Computed values

| compound | symmetry | system | functional | remark | result |
|---|---|---|---|---|---|
| ordered IrSi₀.₂₅Ge₀.₇₅ | R3, No. 146 | antimony atom occupying a silicon lattice site (Sb_{Si}), 1 out of 4 | DFT (r2SCAN) | doubtful: the average over energy may be far from the value at the Fermi level itself, and can even change the other way | density of states within about 0.4 eV of the Fermi energy 0.212 states/eV per atom |
| NaCl-type BaO | - | lanthanum atom occupying a barium lattice site (La_{Ba}), 1 out of 16 | LAK | doubtful: the moment doesn't fit the electron count, so bands are partly filled on this k-mesh | total magnetic moment per cell 0.778 μB; maximum local spin moment 0.017 μB |
| In2AlGaO6 | Cm | - | DFT (PBEsol) | - | mean interatomic distance between aluminum and its 4 nearest neighbouring atoms 1.928 angstrom |
| Al3GaAs2N2 | Fmm2 | - | DFT (PBEsol) | - | average volume per atom 16 Å^3/atom |
| Ga₂AlAs₃ | P3m1, No. 156 | neutral aluminum-on-gallium antisite defect (Al_{Ga}) (site 2 of 2), 24-site supercell | PBE0 | - | calculated widest gap in the density of states around EF 2.163 eV; calculated electronic gap between occupied and empty levels 2.163 eV |
| C54 RuAl₂ | - | neutral vacancy on the aluminum sublattice (V_{Al}), ruthenium-rich, 24 atoms/cell | SevenNet-0 (machine-learned potential) | - | ΔEf 0.5 eV |
| TaNb₂N₃ | - | slab cut parallel to the (101̄0) plane, ~7 Å slab cut parallel to {11-20} of the hexagonal parent structure, with As occupying the outermost N sites | DFT (PBE) | - | density of states within about 0.2 eV of the Fermi energy 0.534 states/eV per atom |
| ZnSiCS | R3m, No. 160 | - | PBE+D3(BJ) | - | calculated lowest direct band-gap energy E_dir 2.020 eV |